Li3Al3O2(CN2)4 in #164 was studied in DFT-r2SCAN, where its E_form equals -1.0 eV atom⁻¹.
EuAu5 in P6/mmm was studied in DFT-r2SCAN, where its E_form equals -0.5 eV atom⁻¹.
Tl2HfTeO6 in #225 was studied in r2SCANh, where its E_form equals -1.7 eV atom⁻¹.
BaAuP in P-6m2 was studied in DFT-r2SCAN, where its E_form equals -1.0 eV atom⁻¹.
CoNiSi in #62 was studied in DFT-r2SCAN, where its E_form equals -0.4 eV atom⁻¹.
HfTa2V6 in #164 was studied in DFT-PBE, where its E_form equals -0.1 eV atom⁻¹.
RhSeI in #186 was studied in rev-vdW-DF2, where its E_form equals -0.3 eV atom⁻¹.
BaSrPb in #216 was studied in DFT-r2SCAN, where its E_form equals -0.7 eV atom⁻¹.
Within DFT-r2SCAN, Cs4Pb9 in #107 is found to have an E_form of -0.3 eV atom⁻¹.
LiFeF4 in #2 was studied in r2SCAN+U, where its E_form equals -2.8 eV atom⁻¹.
CrOBr in #59 was studied in DFT-r2SCAN, where its E_form equals -1.8 eV atom⁻¹.
Within r2SCAN+rVV10, EuCl2 in #189 is found to have an E_form of -2.8 eV atom⁻¹. In experiments on EuCl2 (Pnma), the formation enthalpy is -824 kJ/mol (298 K).
LiBO2 in #36 was studied in r2SCANh, where its E_form equals -2.6 eV atom⁻¹. Measurements on LiBO2 (P21/c) find a formation enthalpy of -1032.2 kJ/mol (298.15 K).
Within DFT-PBE, Nb9Ru4Os3 in #221 is found to have an E_form of -0.2 eV atom⁻¹.
MnFeSc2O6 in Pc was studied in DFT-r2SCAN, where its E_form equals -2.8 eV atom⁻¹.
Within DFT-r2SCAN, Li2DyPb in #225 is found to have an E_form of -0.4 eV atom⁻¹.